## TaN (P-6m2, No. 187), B at a vacancy trap on the Ta sublattice, B next to 2 N
r2SCAN results
lowest of the three local vibrational mode energies of B (host atoms fixed): 44 meV
ħω_2 of B in the frozen host (ω1 ≤ ω2 ≤ ω3): 92 meV
energy of the highest of the three local vibrational modes of B in a frozen host lattice: 113 meV

## clean RuAl(110) surface, surface Ru atom (bonded to H, 6 Al and 4 Ru, and to P of the adsorbate; 0.1 Å above the adsorbate-free surface's top heavy atom; one of 2 alike) beside reacted PH3 (split into HP (on Ru) and 2 × H (on Ru)), coverage 1.00 per nm²
PBEsol ΔSCF on r2SCAN+rVV10 geometries results
remark: its lab check passed, but had no case like this; other products may be lower
XPS chemical shift of Ru 3d5/2 from the substrate component: 0.49 eV